The (010) facet of ordered Ga0.6Al0.4P [No. 44] (9.6 Å film) was studied in TPSS, where its theoretical smallest direct gap equals 1.592 eV.
Within HSE06, the neutral Fe_Si defect (next to 1 Fe, 6 Mn and 6 Si) in Mn3FeSi4 [No. 146] (32-atom cell) is found to have a density of states within about 0.4 eV of the Fermi level of 0.300 states/eV per atom, a spin polarisation near the Fermi level of -23.23 %, a net spin moment of the cell of 39.77 μB and a largest spin moment on one atom of 3.153 μB.
CdZn2HgSTe3 [No. 38] was studied in GGA-PBEsol, where its transverse speed of sound in a polycrystal equals 1.714 km/s and its elastic Debye temperature equals 187.2 K.
Within r²SCAN, Ti5GeSb2 [C2/c] is found to have a density of states within about 0.4 eV of the Fermi level of 0.798 states/eV per atom.
La2SnO [No. 129] was studied in HSE06 (remark: doubtful: it includes the strain energy of another functional's geometry), where its energy of formation equals -2.00 eV per atom.
Within HSE06, the (10-10) surface of ScZrN2 [R-3m] (9.2 Å film) is found to have a theoretical band gap of 0.00 eV.
S substituting for Sb (6-fold site) in InSb-IV [Cmcm] (1 in 12) was studied in PET-OMAD-S (machine-learned potential), where its substitution energy equals -0.74 eV.
A neutral Hf vacancy (site 2 of 2) in Hf3Zr2C5 [I4/mmm] (50-atom cell) was studied in r2SCAN+rVV10, where its density of states within about 0.4 eV of the Fermi level equals 0.220 states/eV per atom.
The (110) facet of LaSO [No. 64] (10.7 Å film) was studied in PBEsol+D3(BJ), where its ionization potential equals 3.53 eV.
Ni3Si2Ge2 [No. 8] was studied in PET-OMat-S (machine-learned potential), where its energy of mixing from Ni3Si4 and Ni3Ge4 in the R-3m structure equals 22.20 meV/atom.
Within HSEsol, GaAl6NP6 [No. 8] is found to have a theoretical widest gap near the Fermi level of 1.540 eV and a theoretical gap between filled and empty levels of 1.540 eV.
The Ta_W defect in WMo2Cr [No. 99] (1 in 8) was studied in r2SCAN+SOC, where its density of states within about 0.4 eV of the Fermi level equals 0.549 states/eV per atom.
Within GGA-PBEsol, Cs2BaCd2S4 [No. 12] is found to have a bulk modulus of 23 GPa.
Within HSE12s+SOC, a two-dimensional crystal of NiTe [No. 160] (1 layer) is found to have a work function of 5.20 eV.
Within r²SCAN, the (110) facet of V3Ir [No. 225] (6.3 Å film) is found to have a mean distance to the nearest neighbour of 2.529 Å, a distance between the film's outermost nuclei of 4.175 Å and a shortest distance between two atoms of 2.497 Å.
Within PBEsol+DMFT, Fe6SiGe [P4/mmm] is found to have a largest lasting moment of a d shell in the paramagnet of 2.362 μB and a largest instantaneous moment of a d shell of 2.617 μB.
The (11-20) facet of Mo3MnGa2C2 [No. 156] (7.5 Å film) was studied in GGA-PBEsol, where its net moment equals 0.30 μB per atom.
V2FeNi3Zn6 [No. 107] was studied in r²SCAN (remark: doubtful), where its density of states within about 0.4 eV of the Fermi level equals 0.497 states/eV per atom, its spin polarisation near the Fermi level equals -17.29 %, its largest spin moment on one atom equals 2.929 μB and its energy of mixing from VNi2Zn3 and VFe2Zn3 in the P4/mmm structure equals -6.133 meV/atom.
Ga2Ge2O7 [No. 14] was studied in LDA (remark: doubtful: it includes the strain energy of another functional's geometry), where its energy of formation equals -1.95 eV per atom.
Within rev-vdW-DF2, the (101) facet of Sc3Ru2Al [No. 123] (12.3 Å film) is found to have a density of states within about 0.2 eV of the Fermi level of 0.695 states/eV per atom.
Within r²SCAN, RuCo2CuAl4 [No. 12] is found to have a lattice constant a of 5.579 Å, a lattice constant b of 5.577 Å and a lattice constant c of 6.857 Å.
Within DD-RSH-CAM, Lu substituting for Hf in HfS3 [P21/m] (1 in 8) is found to have a theoretical gap between filled and empty levels of 0.000 eV.
Within GGA-PBEsol, Sc4Sb3AsO12 [R3m] is found to have an energy of formation of -2.42 eV per atom.
The neutral V_Ag defect in Pt7Ag [No. 225] (32-atom cell, Pt-rich) was studied in r2SCAN+SOC, where its defect formation energy equals 0.43 eV.